First-principles data

At the RPBE on r2SCAN geometries level, Mo impurity in AlRh [No. 221] (rich limits from the elemental reference phases or the onset of spontaneous vacancy formation, neglecting secondary compound phases) (remark: the same calculation in r2SCAN missed its lab check) shows a Q (V_Rh mechanism, equilibrium, Rh-rich, from the most stable site) of 5.14 eV, a Rh-rich equilibrium activation enthalpy of diffusion via V_Al, with its most stable site as the zero of energy of 2.75 eV, an Al-rich equilibrium activation enthalpy of diffusion via V_Rh, with its most stable site as the zero of energy of 3.27 eV and a Q (V_Al mechanism, equilibrium, Al-rich, from the most stable site) of 7.22 eV.
At the PBEsol on r2SCAN geometries level, V impurity in RhSi [No. 62] (rich limits from the elemental reference phases or the onset of spontaneous vacancy formation, neglecting secondary compound phases) (remark: the same calculation in r2SCAN missed its lab check; this route is in doubt) shows a Q (V_Rh mechanism, equilibrium, Rh-rich, from the most stable site) of 6.53 eV and a Si-rich equilibrium activation enthalpy of diffusion via V_Rh, with its most stable site as the zero of energy of 3.85 eV.